Calculated properties

According to r2SCAN meta-GGA, InAl2N3 (indium aluminum nitride) in Cmc21, no. 36 has a modulus of elasticity in shear of 104 GPa and a Young's modulus of elasticity of 262 GPa.
At the r2SCAN meta-GGA level, intermetallic LiPd6In8 in Pm-3m, no. 221 shows a modulus of elasticity in shear of 35 GPa and a Young's modulus of elasticity of 94 GPa.
According to r2SCAN meta-GGA, Pb3(BO3)2 in C2/m, no. 12 has a modulus of elasticity in shear of 16 GPa and a Young's modulus of elasticity of 42 GPa.
According to r2SCAN meta-GGA, YPd3S4 (yttrium palladium sulfide) in Pm-3n, no. 223 has a modulus of elasticity in shear of 29 GPa and a Young's modulus of elasticity of 79 GPa.
At the r2SCAN meta-GGA level, RhPd4 in I4/m shows a modulus of elasticity in shear of 79 GPa and a Young's modulus of elasticity of 209 GPa.
According to r²SCAN+rVV10, Ba4Hf3O10 (barium hafnium oxide) in I4/mmm, no. 139 has a modulus of elasticity in shear of 83 GPa and a Young's modulus of elasticity of 211 GPa.
At the r²SCAN+rVV10 level, LiGe3SbTe5 in R3m, no. 160 shows a modulus of elasticity in shear of 21 GPa and a Young's modulus of elasticity of 53 GPa.
According to r2SCAN meta-GGA, Mg3CdS4 (magnesium cadmium sulfide) in Pmn21, no. 31 has a modulus of elasticity in shear of 20 GPa and a Young's modulus of elasticity of 54 GPa.
According to GGA-PBEsol, intermetallic CaCuIn2 in Cmcm, no. 63 has a modulus of elasticity in shear of 36 GPa and a Young's modulus of elasticity of 91 GPa.
At the r²SCAN+rVV10 level, LaNi2GeSb in P4/nmm, no. 129 shows a modulus of elasticity in shear of 47 GPa and a Young's modulus of elasticity of 124 GPa.
At the r2SCAN meta-GGA level, Sr3Ta2O7 in I4/mmm shows a modulus of elasticity in shear of 77 GPa and a Young's modulus of elasticity of 200 GPa.
At the r²SCAN+rVV10 level, SnGeO4 in P2/c, no. 13 shows a modulus of elasticity in shear of 113 GPa and a Young's modulus of elasticity of 293 GPa.
At the r2SCAN meta-GGA level, double perovskite Sr2YSbO6 shows a modulus of elasticity in shear of 78 GPa and a Young's modulus of elasticity of 198 GPa.
At the r2SCAN meta-GGA level, intermetallic Ca3YPd4 in Pm, no. 6 shows a modulus of elasticity in shear of 25 GPa and a Young's modulus of elasticity of 66 GPa.
At the r2SCAN meta-GGA level, intermetallic Pr2Co15Al2 in R-3m, no. 166 shows a modulus of elasticity in shear of 51 GPa and a Young's modulus of elasticity of 138 GPa.
At the r²SCAN+rVV10 level, ZnIn2Te4 (zinc indium telluride) in P2/m, no. 10 shows a modulus of elasticity in shear of 15 GPa and a Young's modulus of elasticity of 39 GPa.
At the r2SCAN meta-GGA level, Ag2FeSnS4 in I-4 shows a modulus of elasticity in shear of 16 GPa and a Young's modulus of elasticity of 44 GPa.
At the r2SCAN meta-GGA level, Mg3Pt2Hg in P4/mmm shows a modulus of elasticity in shear of 34 GPa and a Young's modulus of elasticity of 90 GPa.
According to r²SCAN+rVV10, intermetallic Sc2Ni2In in P4/mbm, no. 127 has a modulus of elasticity in shear of 48 GPa and a Young's modulus of elasticity of 125 GPa.
At the r2SCAN meta-GGA level, intermetallic Ba5Zn3Ga2Pb in P-6m2, no. 187 shows a modulus of elasticity in shear of 17 GPa and a Young's modulus of elasticity of 43 GPa.
According to r²SCAN+rVV10, intermetallic Li6CuIn12 in R-3, no. 148 has a modulus of elasticity in shear of 10 GPa and a Young's modulus of elasticity of 29 GPa.
At the r2SCAN meta-GGA level, Sc3Zr3N4 (scandium zirconium nitride) in C2/m, no. 12 shows a modulus of elasticity in shear of 86 GPa and a Young's modulus of elasticity of 220 GPa.
According to r²SCAN+rVV10, Li2HfP2 (lithium hafnium phosphide) in P-4m2, no. 115 has a modulus of elasticity in shear of 25 GPa and a Young's modulus of elasticity of 65 GPa.
At the r2SCAN meta-GGA level, ZrTaN (zirconium tantalum nitride) in P4/nmm, no. 129 shows a modulus of elasticity in shear of 108 GPa and a Young's modulus of elasticity of 279 GPa.
At the r2SCAN meta-GGA level, GaOF in P41212, no. 92 shows a modulus of elasticity in shear of 31 GPa and a Young's modulus of elasticity of 85 GPa.
According to r2SCAN meta-GGA, Pd3Te8 (palladium telluride) in R-3, no. 148 has a modulus of elasticity in shear of 29 GPa and a Young's modulus of elasticity of 76 GPa.
At the r2SCAN meta-GGA level, HfTi2N4 (hafnium titanium nitride) in Cmcm, no. 63 shows a modulus of elasticity in shear of 169 GPa and a Young's modulus of elasticity of 418 GPa.
At the r²SCAN+rVV10 level, Cu2CdSiSeS3 in Cm, no. 8 shows a modulus of elasticity in shear of 29 GPa and a Young's modulus of elasticity of 78 GPa.
At the r2SCAN meta-GGA level, HfTa3N6 (hafnium tantalum nitride) in P21/m, no. 11 shows a modulus of elasticity in shear of 150 GPa and a Young's modulus of elasticity of 386 GPa.
At the r2SCAN meta-GGA level, Bi5Ru2O12 in C2/m shows a modulus of elasticity in shear of 44 GPa and a Young's modulus of elasticity of 118 GPa.
At the r²SCAN+rVV10 level, Y2AuTe in Cmcm shows a modulus of elasticity in shear of 34 GPa and a Young's modulus of elasticity of 89 GPa.
According to r2SCAN meta-GGA, Ba2NiSi3 in P-62m has a modulus of elasticity in shear of 32 GPa and a Young's modulus of elasticity of 80 GPa.